Calculated properties

Ga4NAs2P (#160) by PET-OMat-S (machine-learned potential) (remark: without LO-TO splitting) -> top optical phonon 543 cm-1
Mo2SbP (#31) by HSE06 -> energy of formation -0.23 eV/atom
InAgSr (#44) by PBEsol -> density of states within about 0.2 eV of the Fermi level 0.544 states/eV per atom, shear modulus (Hill average) 20.62 GPa, Young's modulus (Hill average) 53.93 GPa, Drude plasma energy (mean over directions) 3.446 eV, resistivity times mean free path, ρλ (mean over directions) 23.08 10⁻¹⁶ Ω m², Poisson's ratio (Hill average) 0.308
Mg3PdGa2Al3 (P-62m) by PBEsol -> lowest optical phonon at the zone centre (negative if imaginary) 111.7 cm⁻¹, resistivity from phonons at 300 K (in the basal plane) 11.85 μΩ cm, resistivity from phonons at 300 K (along c) 9.279 μΩ cm, electron-phonon coupling constant λ 0.432, electrons' mean free path at 300 K 10.19 nm
In2Al3P4Sb (#1) by WC (remark: doubtful: it includes the strain energy of another functional's geometry) -> energy of mixing from In5P4Sb and Al5P4Sb in the I-4 structure 3.702 meV/atom
In3Pt2Pd (#164) by r2SCAN -> density of states within about 0.4 eV of the Fermi level 0.322 states/eV per atom, highest zone-centre vibration of the computed cell 154.3 cm⁻¹, energy of mixing from PdIn and PtIn in the Pm-3m structure -23.30 meV/atom
WSiC2 (Pmn21) by LAK (remark: doubtful: it includes the strain energy of another functional's geometry) -> energy of formation 0.35 eV/atom
Ga3AgAs2Se2 (#115), +2.4% biaxial strain in the (110) plane by AM05 -> calculated band gap 0.00 eV
SnLu3C (#221) by r2SCAN -> density of states within about 0.2 eV of the Fermi level 0.386 states/eV per atom, Drude plasma energy (mean over directions) 3.449 eV, resistivity times mean free path, ρλ (mean over directions) 20.47 10⁻¹⁶ Ω m²
Hf2SSe3 (P-3m1) by rVV10 -> lowest optical phonon at the zone centre (negative if imaginary) 51.84 cm⁻¹
LuKO2 (#194) by HSE06 -> lowest optical phonon at the zone centre (negative if imaginary) 40.34 cm⁻¹
Ag2Cu3 (C2/m) by EAM (force field) (remark: without LO-TO splitting) -> top optical phonon 194 cm-1